{"formula": "ordered Rb₁.₅K₀.₅HgPb", "sg": "Pm, no. 6", "xc": "r2SCAN", "Debye temperature from elastic constants [K]": 100.9}
{"formula": "La4Pt2Pd2As3P", "sg": "C2", "case": "-1% biaxial strain in the (001) plane", "xc": "r2SCAN", "calculated energy band gap [eV]": 0.00}
{"formula": "Ca2RuAgO6", "sg": "R3", "xc": "r2SCAN", "largest on-site spin moment [μB]": 1.370}
{"formula": "Au₆ZnGa", "sg": "P6̄m2, no. 187", "xc": "SOGGA11", "ΔE_f [eV per atom]": -0.10}
{"formula": "CoSnBiSb", "sg": "Pm, no. 6", "xc": "MACE-MPA-0 (machine-learned potential)", "mean atomic volume [Å³/atom]": 29.4}
{"formula": "Ca3Fe2O5Cl2", "sg": "I4/mmm", "xc": "SCAN", "magnetization M [μB per atom]": 0.79}
{"formula": "Nd2MnO4", "sg": "I4/mmm", "xc": "PBEsol", "volumetric mass density [g/cm³]": 7.412, "average nearest-neighbor distance [angstrom]": 2.129, "unit cell dimension a [angstrom]": 3.859, "c-axis length [angstrom]": 12.26, "mean distance between the manganese site and the 4 closest atoms [angstrom]": 1.929}
{"formula": "sodium orthotantalate", "sg": "I4̄2m, no. 121", "xc": "MACE-MPA-0 (machine-learned potential)", "C44 [GPa]": 24.85, "Poisson's ratio (Voigt–Reuss–Hill average)": 0.328, "longitudinal sound velocity v_l (polycrystalline) [km/s]": 4.082, "shear sound speed (polycrystalline) [km/s]": 2.064, "Debye temperature from elastic constants [K]": 270.0}